methyl-functionalized amorphous SiO$_{2}$ (model of SiOCH) with 2.8 Si-CH$_{3}$/nm² and 1.4 OH/nm², reaction O-H* + Cu(dmap)2 → O-Cu(dmap)* + Hdmap (Cu(dmap)2 = bis(1-dimethylamino-2-propoxo)copper), cell footprint 1.45 nm², gas pressure set to 10 Pa by transition-state theory on rev-vdW-DF2//r2SCAN+rVV10 (remark: this method missed its lab check on sticking probabilities; one patch of a glass that a learned potential made; the slab may have a lower form) => Arrhenius activation energy for reaction from the adsorbed state (250 °C) 0.51 eV, base-10 logarithm of the unimolecular rate constant from the adsorbed state in s⁻¹ at 250 °C 7.8, log10 of the backward rate constant (s⁻¹) at 250 °C 11.8, log10 of the reactive sticking probability at 250 °C -0.4
clean W(110) surface, reaction Hf(MeCp)2Me(OMe) → C14H19HfO* + H* (by C-H scission; Hf(MeCp)2Me(OMe) = methoxo(methyl)bis(methylcyclopentadienyl)hafnium) at a full inhibitor layer of butanethiol (bound by BuSH → C4H9S* + ½ H2; 6.1 per nm²), less one molecule per cell,, cell footprint 1.48 nm², gas pressure set to 10 Pa by transition-state theory on optB88-vdW//r2SCAN+rVV10 (remark: not checked against measurements; an unconfirmed saddle; the reference layer relaxed to a lower form; with estimated vibrations) => Arrhenius activation energy for reaction from the adsorbed state (250 °C) 2.01 eV, base-10 logarithm of the unimolecular rate constant from the adsorbed state in s⁻¹ at 250 °C -8.7, log10 of the backward rate constant (s⁻¹) at 250 °C 8.5, log10 of the reactive sticking probability at 250 °C -19.2
aminated monoclinic HfO$_{2}$(001) with 3.8 × 10¹⁴ cm⁻² bridging NH$_{2}$ and 3.8 × 10¹⁴ cm⁻² bridging OH, reaction O-H* + HfCl4 → O-HfCl3* + HCl at a full inhibitor layer of aniline (bound by aniline + NH2* → C6H6N* + NH3; 3.8 per nm²), less one molecule per cell,, cell footprint 1.06 nm², gas pressure set to 10 Pa by transition-state theory on ωB97M-V//r2SCAN+rVV10 (remark: not checked against measurements; from a constrained structure, not a true saddle; the products lie above the transition state; the slab has a lower form; with estimated vibrations) => Arrhenius activation energy for reaction from the adsorbed state (250 °C) 1.22 eV, base-10 logarithm of the unimolecular rate constant from the adsorbed state in s⁻¹ at 250 °C 1.9, log10 of the reactive sticking probability at 250 °C 0.0
clean Ru(0001) surface, reaction Ru(EtCp)2 → C14H17Ru* + H* (by C-H scission; Ru(EtCp)2 = bis(ethylcyclopentadienyl)ruthenium) at a full inhibitor layer of 1-octanethiol (bound by OctSH → C8H17S* + ½ H2; 5.7 per nm²), less one molecule per cell,, cell footprint 1.57 nm², gas pressure set to 10 Pa by transition-state theory on optB88-vdW//r2SCAN+rVV10 (remark: not checked against measurements; an unconfirmed saddle; the reference layer relaxed to a lower form; with estimated vibrations) => Arrhenius activation energy for reaction from the adsorbed state (250 °C) 1.54 eV, base-10 logarithm of the unimolecular rate constant from the adsorbed state in s⁻¹ at 250 °C -2.0, log10 of the backward rate constant (s⁻¹) at 250 °C 8.4, log10 of the reactive sticking probability at 250 °C -14.2
wurtzite-phase ZnO(0001) hydroxylated to a coverage of 5.6 bridge-bonded OH per nm², reaction O-H* + HfCl4 → O-HfCl3* + HCl at a full inhibitor layer of butanethiol (bound by BuSH + OH* → C4H9S* + H2O; 5.5 per nm²), less one molecule per cell,, cell footprint 1.44 nm², gas pressure set to 10 Pa by transition-state theory on r2SCAN+rVV10 (remark: not checked against measurements; from a constrained structure, not a true saddle; the polar slab has an unscreened field; the top may be a constrained point on the way into the layer; with estimated vibrations) => Arrhenius activation energy for reaction from the adsorbed state (250 °C) 0.70 eV, log10 A (s⁻¹), reaction from the adsorbed state, 250 °C 13.1, base-10 logarithm of the unimolecular rate constant from the adsorbed state in s⁻¹ at 250 °C 6.4, log10 of the reactive sticking probability at 250 °C -3.7
a-Si$_{3}$N$_{4}$ with 4.3 NH$_{2}$/nm² and 4.3 NH/nm², reaction [C8H17O3P]H* + MoO2Cl2 → [C8H17O3P]MoO2Cl* + HCl at a full inhibitor layer of octylphosphonic acid (bound by OctPO3H2 + NH2* → PC8H18O3* + NH3; 4.3 per nm²), less one molecule per cell,, cell footprint 1.16 nm², gas pressure set to 10 Pa by transition-state theory on HSE06-D3(BJ)//r2SCAN+rVV10 (remark: not checked against measurements; an unconfirmed saddle; its edge-sharing tetrahedra may be unusually reactive; one patch of a glass that a learned potential made; the reference layer relaxed to a lower form; the slab has a lower form; with estimated vibrations) => Arrhenius activation energy for reaction from the adsorbed state (400 °C) 0.47 eV, base-10 logarithm of the unimolecular rate constant from the adsorbed state in s⁻¹ at 400 °C 8.2, log10 of the reactive sticking probability at 400 °C -4.8
clean Mo(110) surface, reaction Ta(NtBu)(NMe2)3 → C10H26N4Ta* + H* (by C-H scission; Ta(NtBu)(NMe2)3 = (tert-butylimido)tris(dimethylamido)tantalum) at a full inhibitor layer of (dimethylamino)trimethylsilane (bound by SiMe3(NMe2) → SiC5H14N* + ½ H2; 2.0 per nm²), cell footprint 1.54 nm², gas pressure set to 10 Pa by transition-state theory on rev-vdW-DF2//r2SCAN+rVV10 (remark: not checked against measurements; with estimated vibrations) => Arrhenius activation energy for reaction from the adsorbed state (250 °C) 1.14 eV, base-10 logarithm of the unimolecular rate constant from the adsorbed state in s⁻¹ at 250 °C -1.2, log10 of the reactive sticking probability at 250 °C -17.1
Si$_{0.5}$Ge$_{0.5}$(100)-(2×1) with the dangling bond of each dimer atom saturated by one Cl, reaction GeCl4 → GeCl3* + Cl* (opening one of the surface's Si-Ge bonds), cell footprint 1.22 nm², gas pressure set to 10 Pa by transition-state theory on r2SCAN+rVV10 (remark: this method missed its lab check on sticking probabilities; a lower path may exist; one random arrangement of the alloy) => Arrhenius activation energy for reaction from the adsorbed state (250 °C) 2.87 eV, log10 A (s⁻¹), reaction from the adsorbed state, 250 °C 12.4, base-10 logarithm of the unimolecular rate constant from the adsorbed state in s⁻¹ at 250 °C -15.3, log10 of the backward rate constant (s⁻¹) at 250 °C -4.1, log10 of the one-way (forward) rate per site in s⁻¹ at 250 °C, with no reverse reaction -25.0
TiN(111), with a full layer of O in the places of the next N, and H on one O in three, reaction O-H* + WCl5 → O-WCl4* + HCl, 0.93 nm² cell, gas at 10 Pa by transition-state theory on optB88-vdW//r2SCAN+rVV10 (remark: r2SCAN+rVV10 missed its lab check on sticking probabilities; a lower path may exist; crowded by its periodic images; includes a surface proton's move; other bonds change too; the adsorbed molecule is an ion) => Arrhenius activation energy for reaction from the adsorbed state (250 °C) 1.06 eV, base-10 logarithm of the unimolecular rate constant from the adsorbed state in s⁻¹ at 250 °C 3.4
bare Cu(111), reaction Ru(tmm)(CO)3 → Ru(tmm)(CO)2* + CO* (Ru(tmm)(CO)3 = tricarbonyl(trimethylenemethane)ruthenium) at a full inhibitor layer of butyl(dimethylamino)dimethylsilane (bound by SiMe2(nBu)(NMe2) → SiC8H20N* + ½ H2; 1.3 per nm²), less one molecule per cell,, 1.48 nm² cell, gas at 10 Pa by transition-state theory on rev-vdW-DF2//r2SCAN+rVV10 (remark: not checked against measurements; with estimated vibrations) => Arrhenius activation energy for reaction from the adsorbed state (250 °C) 0.52 eV, base-10 logarithm of the unimolecular rate constant from the adsorbed state in s⁻¹ at 250 °C 8.1, log10 of the backward rate constant (s⁻¹) at 250 °C 3.1, log10 of the one-way (forward) rate per site in s⁻¹ at 250 °C, with no reverse reaction -0.2
Cu$_{2}$O(100) with 5.6×10¹⁴ cm⁻² bridging OH (copper native oxide model), reaction Ru(EtCp)2 → C14H17Ru* + H* (by C-H scission, and then H2O leaves to the gas; Ru(EtCp)2 = bis(ethylcyclopentadienyl)ruthenium) at a full inhibitor layer of 3-hexyne (bound by hexyne + H* → C6H11*; 2.8 per nm²), cell footprint 1.43 nm², gas pressure set to 10 Pa by transition-state theory on HSE06-D3(BJ)//r2SCAN+rVV10 (remark: not checked against measurements; from a constrained structure, not a true saddle; the highest top is that of the by-product's leaving; with estimated vibrations) => Arrhenius activation energy for reaction from the adsorbed state (250 °C) 2.59 eV, base-10 logarithm of the unimolecular rate constant from the adsorbed state in s⁻¹ at 250 °C -10.9, log10 of the reactive sticking probability at 250 °C -23.0
(OH + H)/Si(100)-(2×1) (1 OH and 1 H per dimer, all OH on the same side of the row), reaction O-H* + MoCl5 → O-MoCl4* + HCl at a full inhibitor layer of (dimethylamino)trimethylsilane (bound by SiMe3(NMe2) + H* → SiC3H9* + C2H7N; 3.4 per nm²), less one molecule per cell,, cell footprint 1.18 nm², gas pressure set to 10 Pa by transition-state theory on HSE06-D3(BJ)//r2SCAN+rVV10 (remark: not checked against measurements; an electron may have moved between the precursor and the surface; its electronic state is in doubt; with estimated vibrations) => Arrhenius activation energy for reaction from the adsorbed state (400 °C) 1.34 eV, base-10 logarithm of the unimolecular rate constant from the adsorbed state in s⁻¹ at 400 °C 1.1